GdPdGe (P-62m) by HISS -> calculated E_g 0.00 eV
InB2N2P (P3m1) by BEEF-vdW -> V/N 11.3 Å³/atom
La2AsN (Imma) by DFT (r2SCAN) -> configurational energy (P4/mmm ordering taken as zero) -112.3 meV/atom
BaPdSn2 (Pnma) by DFT (PBEsol) -> V/N 26.0 Å³/atom
RbAlPH (P6_3mc) by HSEsol -> calculated E_g 2.85 eV
Zn3Cd2S2Te3 (Cm) by DFT (PBEsol) -> enthalpy of formation -0.49 eV per atom
Ti2Mn2Co2AlGe (P-4m2) by PET-OMat-S (machine-learned potential) (remark: without LO-TO splitting) -> highest Γ-point phonon frequency 366 cm^-1
HfPt2NiGe2 (P-4m2) by MACE-MPA-0 (machine-learned potential) -> V/N 16.5 Å³/atom
HfTi2Mo2N5 (R3m) by DFT (r2SCAN) -> enthalpy of formation -1.22 eV per atom
Ca2Ti2O5 (P4/mmm) by DFT (r2SCAN) -> V/N 12.1 Å³/atom
Mn2PdNiSb2 (R3m), +2% biaxial strain in the (0001) plane by DFT (LDA) -> magnetic moment 1.34 μ_B/atom
Ag2Cu4Pt (Imm2), +3.6% uniaxial strain along [100] by DFT (r2SCAN) -> V/N 13.8 Å³/atom
TaPd7 (I4/mmm), +3% biaxial strain in the (110) plane by DFT (r2SCAN) -> V/N 15.7 Å³/atom
TiVNiSi3 (Amm2), on the lattice of TiNbNiSi3 by DFT (r2SCAN) -> mean density of states in a window of roughly ±0.2 eV centred on E_F 0.635 states/eV per atom
Co5CuAl4 (P4/mmm), at 5 GPa by r²SCAN+rVV10 -> V/N 10.9 Å³/atom
AuGaCl4 (P-1), on the lattice of HgGaCl4 by HSE06+D3(BJ) -> calculated E_g 3.30 eV